DFT results

crystal, space group, method, other spins edge below the valence band top [eV], other spins edge above the conduction band bottom [eV]
Fr2AmF7, C2/c, r2SCAN meta-GGA, 0.26, 1.19
RbMgMoCl6, P312, r2SCAN+U+rVV10, 1.01, 0.37
KCrVCl6, P-31c, r2SCAN+U+rVV10, 2.30, 1.39
GdPuO4, I41/amd, r2SCAN+U, 0.75, 1.49
BaNiF5, P212121, r2SCAN+U, 0.90, 1.52
CsNa2CeI6, R3, r2SCAN+U, 0.45, 0.89
EuMoO4Cl, P-1, r2SCAN meta-GGA, 0.14, 3.07
SrMnCr2O8, P-3m1, r2SCAN+U, 1.08, 0.13
Rb2Pd4U6Se17, P4/mnc, r2SCAN+rVV10, 0.61, 0.40
C24H22CuN4O10S2, P-1, r2SCAN+rVV10, 0.32, 0.63
Cr2P4O13, P21/c, r2SCAN+U, 0.88, 0.94
LiV3O(PO4)3, P21/m, r2SCAN+U, 1.79, 0.91